rutile germania (space group P42/mnm), defect pair of a fluorine-for-oxygen substitution and a germanium vacancy, charge -3, atom: Ge with 5 O at 1.74 to 1.95 Å and 1 F at 1.90 Å, 1.9 Å from the defect / r²SCAN ΔSCF (remark: such values missed their lab check) / change in germanium 2p binding energy from its perfect-crystal value -0.87 eV / initial-state contribution to the Ge 2p core-level shift relative to the perfect crystal -0.93 eV / core-hole screening component of the germanium 2p XPS chemical shift vs. the defect-free crystal 0.06 eV
α-cristobalite SiO2(101) with 4.9 single silanols per nm², reaction O-Hf(NEtMe)3* + N2H4 → O-Hf(NEtMe)2(NHNH2)* + HNEtMe (co-reactant's ligand exchange; following O-H* + Hf(NEtMe)4 → O-Hf(NEtMe)3* + HNEtMe; the grafted Hf is bonded to one O and one OH of the surface), 1.63 nm² cell / r²SCAN+rVV10 / Bader charge on the reacting Hf atom in the transition state 2.56 e / Bader charge on the reacting H atom in the transition state 0.48 e
amorphous-phase InGaZnO4, In atom (bonded to 6 O; 3.67 Å from the defect) at an O vacancy (charge 0; the missing O was bonded to 1 In, 1 Ga and 2 Zn; nearest metals In at 1.7 Å, Zn at 1.9 Å, Zn at 2.1 Å, Ga at 2.6 Å and In at 3.3 Å) / r²SCAN (remark: such values missed their lab check, which had only other elements; a learned potential made the glass) / ¹¹⁵In C_Q 211 MHz / quadrupolar asymmetry 0.51
one Cr atom on free-standing pristine graphene / r²SCAN+rVV10 (remark: this method missed its lab check) / binding energy at the global-minimum site with respect to the free atom, positive if bound 0.42 eV / transition-state energy for penetration relative to the free atom 7.50 eV / E_f at the lowest-energy site (μ_Cr = bulk Cr) 3.33 eV / E_f of the penetration transition state (μ_Cr = bulk Cr) 11.25 eV
a-In–Ga–Zn–O with cation ratio In:Ga:Zn = 3:1:1, In atom (neighbours O at 2.13, 2.14, 2.18, 2.22 and 2.29 Å; H at 1.91 Å; nearest metal Zn at 3.09 Å; 1.91 Å from the defect) at an O vacancy holding one H (charge +1; as H on metal; the missing O was bonded to 3 In; nearest metals In at 2.0 Å, In at 2.1 Å, In at 2.2 Å, In at 3.2 Å and Ga at 3.6 Å) / r²SCAN ΔSCF (remark: not checked against measurements; a learned potential made the glass; without the cell's charged background, about 0.2 eV higher per unit of positive charge) / ΔEB(In 3d) with respect to the pristine-film In average 0.07 eV
pyridine adsorbed on bare NiSi(010), in the setting Pnma, whose b is the shortest axis, adsorbed without dissociation, 0.89/nm² / rev-vdW-DF2 (remark: may include a relaxation of the slab itself; the thin slab distorts; the surface is metastable, as it has a lower form) / closest bonding distance of adsorbate N to surface Si 1.83 angstrom
reaction MoO2(CH3C(O)CHC(CH2)O)(acac)* → MoO2(acac)* + CH3C(O)CHC(CH2)O* on Mo(321), acac: acetylacetonate / rev-vdW-DF2 (remark: the barrier may be far too high, as the path may not begin at the reactant's lowest pose; an earlier saddle may be higher) / breaking Mo-C bond distance at the TS 2.91 angstrom / abs(ν_imag) at the TS, rigid slab 151 cm-1 / net Bader charge of the adsorbate at the transition state -4.42 e / ZPE correction to the forward barrier -0.04 eV
wz-GaN with a cation-site Lu concentration of 33.3%, 0 GPa, Ga32Lu16N48 quasirandom supercell, single configuration, one polar domain / r²SCAN+rVV10 (remark: not checked against measurements) / piezoelectric stress coefficient e33 1.76 C m⁻² / piezoelectric stress coefficient e31 -0.58 C m⁻² / piezoelectric stress coefficient e15 -0.29 C m⁻² / piezoelectric modulus e31,f of a laterally clamped film -1.54 C m⁻²
surface-bound SiH on silicon-terminated C54-TiSi2(111) / RPBE//rev-vdW-DF2 (remark: the same calculation in rev-vdW-DF2 missed its lab check) / formation energy relative to SiH4(g) and H2(g) 0.19 eV
surface reaction MoCl5(ad) → MoCl4(ad) + Cl(ad) on the Si termination of tetragonal MoSi2(112) in the presence of preadsorbed Si (16.9 atoms per nm²), simulation cell of 1.24 nm² in the surface plane / optB88-vdW//rev-vdW-DF2 (remark: the same calculation in rev-vdW-DF2 missed its lab check on clean surfaces' barriers; the surface itself rearranges; the layer rearranges into a lower form than its reference; the layer has a lower arrangement that the search missed; counts from the reactant's rearranged layer; the top may be too high, as its layer is in a higher form than the reactant's) / energy barrier for the surface reaction from the adsorbed initial state 0.50 eV
vdW stack of 5 MoS2 monolayers ordered AbA/BcB/AbA/BcB/AbA from the bottom up, registry given bottom first, anions in caps / DFT-LDA (remark: not checked against measurements) / VB edge position relative to E_vac on the upper side -5.366 eV / E_CBM − E_vac (top side) -4.553 eV
AlF2(ads) → AlF(ads) + F(ads) on the Ru(0001) surface / rev-vdW-DF2 (remark: this method puts whole depositions too far uphill) / energy of reaction with all species adsorbed separately 0.76 eV
Ga replacing Hf near the interface of an amorphous HfO2 layer on amorphous InGaZn4O7, d = 3.8 Å from interface 1 into a-HfO2, local coordination 7 × O / HSE (remark: one site in one model; this method missed its lab check) / Fermi contact coupling of 17O at the atom carrying the most spin, charge state 0 -54.9 MHz
a shorted capacitor of polar (Pca21) Hf0.5Zr0.5O2 (111) between Ru(0001) electrodes, 6 cation planes thick, ordered alloy, hcp Ru strained to fit the film, abrupt single-domain model, polarization counted from cubic fluorite, with 1/2 F added for each outermost cation at its top interface, at the bottom electrode / LDA on r²SCAN+rVV10 geometries (remark: the same calculation in r2SCAN+rVV10 missed its lab check; includes any change in the interface's bonding) / change in electron Schottky barrier height on polarization reversal (P away from minus toward the electrode) -0.15 eV
Cl adatom overlayer on Ni(111), simulation cell of 0.85 nm² in the surface plane / rev-vdW-DF2 / WF at 9.4 per nm² 5.65 eV / adsorbate Bader charge, averaged over the adlayer, at 9.4 adsorbates/nm² -0.42 e / WF at 10.6 per nm² 6.02 eV / adsorbate Bader charge, averaged over the adlayer, at 10.6 adsorbates/nm² -0.39 e / WF at 13.0 per nm² 6.38 eV / adsorbate Bader charge, averaged over the adlayer, at 13.0 adsorbates/nm² -0.33 e
pair of neutral Ga and W atoms in vacuum, head-on approach along the lowest potential curve found, at the stated c.m. energy / scalar-relativistic r²SCAN (remark: not checked against measurements; lacks spin-orbit coupling, which matters here) / distance of closest approach at 1 eV 1.946 angstrom / distance of closest approach at 3 eV 1.836 angstrom / distance of closest approach at 10 eV 1.623 angstrom / distance of closest approach at 30 eV 1.383 angstrom / distance of closest approach at 100 eV 1.115 angstrom
(10-10) face of β-Si3N4, initially adsorbate-free, following HCl uptake of 6.8 molecules/nm², removal of one surface atom as SiCl4(g), lateral cell area of 1.32 nm² / rev-vdW-DF2//r²SCAN+rVV10 (remark: not checked against measurements; a rebuilt layer, which a real surface needn't reach; an upper bound) / E_rem, lowest value among the sites found, any ligands sourced from the surface 3.07 eV
clean (110) surface of tungsten, reaction Mo(C6H6)2 → Mo(C6H6)* + C6H6*, lateral cell area: 1.13 nm² / RPBE//r²SCAN+rVV10 (remark: r2SCAN+rVV10 missed its lab check on barriers; a higher saddle may lie on the way; crowded by its periodic images; the adsorbed molecule has a nearly broken bond) / reaction barrier from the adsorbed state 1.17 eV
Cl/Si(100)-(2×1) (1 ML, one Cl per dimer atom), reacted AlMe2(OiPr) (split into C4H10AlClO (with Cl from the slab, with no bond to the surface) and CH3 (on Si)), adsorbate coverage of 0.85 per nm² / r²SCAN on r²SCAN+rVV10 geometries (remark: other products may be lower) / vacuum-level shift upon adsorption (vs. the adsorbate-free surface) -0.12 eV
wz-GaN with a cation-site Sc concentration of 50%, (0001) film, -1% biaxial strain, one Ga24Sc24N48 SQS, lowest-barrier unconstrained switching path found, 48 f.u. / r²SCAN+rVV10 / volume per cation at the transition state 25.25 Å³ / c/a ratio in the transition-state geometry 1.552 / calculated energy band gap (at the transition state) 2.93 eV
Ir (fcc) sigma-7 (321)[-111] symmetric tilt grain boundary with F solute, area per solute atom of 0.83 nm² / GGA-PBEsol (remark: only its sign in r2SCAN was checked against measurements) / Rice-Wang change in cleavage work per impurity atom (negative when embrittling), impurity left in place on cleavage -2.64 eV
amorphous HfO2 with 6.7 OH per nm², reaction SiMe(NMe2)3 → SiMe(NMe2)2* + NMe2* (SiMe(NMe2)3 = tris(dimethylamino)(methyl)silane), 1.19 nm² cell / r²SCAN+rVV10 (remark: one patch of a glass that a learned potential made) / Bader charge on the reacting Hf atom in the transition state 2.69 e / Bader charge on the reacting O atom in the transition state -1.49 e / Bader charge on the reacting Si atom in the transition state 3.11 e / Bader charge on the reacting N atom in the transition state -1.25 e
an isolated pair of neutral Mn and Hg atoms, lowest electronic state found, relative to the separate atoms / scalar-relativistic Hartree-Fock (remark: not checked against measurements) / interaction energy ΔE_int at 2.2 Å 2.638 eV / interaction energy ΔE_int at 2.4 Å 1.526 eV / interaction energy ΔE_int at 2.6 Å 0.895 eV / interaction energy ΔE_int at 2.8 Å 0.558 eV
a-In–Ga–Zn–O with cation ratio In:Ga:Zn = 1:2:1, O atom (bonded to 1 In and 2 Ga; 4.00 Å from the defect) at an O vacancy holding one H (charge +1; as H on metal; the missing O was bonded to 2 In and 1 Ga; nearest metals In at 2.0 Å, In at 2.1 Å, Ga at 3.0 Å, In at 3.3 Å and Zn at 3.3 Å) / r²SCAN (remark: such values missed their lab check; a learned potential made the glass) / ¹⁷O C_Q 5.83 MHz / quadrupolar asymmetry 0.41
a-GaZnO (Ga:Zn = 5:1), Ga atom (bonded to 5 O and 1 H; to 4 O without the defect; 1.84 Å from the defect) at an O vacancy holding one H (charge +1; as H on metal; the missing O was bonded to 3 Ga; nearest metals Ga at 1.8 Å, Ga at 2.0 Å, Ga at 2.0 Å, Zn at 3.2 Å and Ga at 3.4 Å) / LAK on r²SCAN geometries (remark: such values missed their lab check; a learned potential made the glass; includes a lasting rearrangement of the glass) / ⁷¹Ga quadrupolar coupling constant C_Q -21.0 MHz
zinc-blende GaP (space group F-43m), S on P's site, charge +1 / GGA-PBEsol / S self-force constant (same in all directions) 7.8 eV/Å²
zinc-blende ZnS (space group F-43m), O_i migration, path: the lowest for long-range travel, charge 0 / HSE (remark: not checked against measurements) / minimum eigenvalue of ΔPij = Pij(saddle) − ⟨Pij(ground state)⟩, averaged over orientations, P being the elastic dipole tensor (positive for expansion) -1.5 eV / middle eigenvalue of ΔP = P_saddle − ⟨P_ground state⟩, with ⟨ ⟩ the average over orientations (positive for lattice expansion) -0.7 eV / max. principal value of the migration dipole tensor, transition state minus orientational average of the ground state (> 0 for expansion) 1.9 eV
Ta(NH)Br3* dissociation to TaNBr3* + H* over ε-TaN(10-11) with N termination / RPBE//rev-vdW-DF2 / energy barrier for the surface reaction from the adsorbed initial state 0.62 eV
monoclinic HfO2 (P21/c) alloyed with Ga and P at 9.38% and 9.38% of the metal sites, respectively, unstressed, disorder represented by a single Hf26Ga3P3O64 quasirandom cell / r²SCAN+rVV10 / angle between the a and c axes of the monoclinic cell (β) 101 ° / volume per cation 34.24 Å³
H atom transfer from adsorbed AlH(CH3O) to the Al-terminated Al3Ta(110) surface, leaving Al(CH3O)* / optB88-vdW//rev-vdW-DF2 (remark: the same calculation in rev-vdW-DF2 missed its lab check; the saddle is mainly another motion than the bond's breaking; the top lies below the separated reactants or products) / energy barrier for the surface reaction from the adsorbed initial state 0.79 eV
gas-phase reaction ZnH(OMe) → ZnH2 + HCHO / transition-state theory on r²SCAN-D4//PBE0-D3(BJ) (remark: not checked against measurements) / common logarithm of the unimolecular rate coefficient in the high-pressure limit (s⁻¹), 200 °C -2.9 / common logarithm of the unimolecular rate coefficient in the high-pressure limit (s⁻¹), 300 °C 0.0 / common logarithm of the unimolecular rate coefficient in the high-pressure limit (s⁻¹), 400 °C 1.9
initially bare α-Al2O3(0001), after adsorbing 7.3 HBr per nm², removal of one surface atom as AlBr3(g), 1.37 nm² cell / rev-vdW-DF2//r²SCAN+rVV10 (remark: not checked against measurements; a rebuilt layer, which a real surface needn't reach; an upper bound) / E_rem, lowest value among the sites found, any ligands sourced from the surface 0.81 eV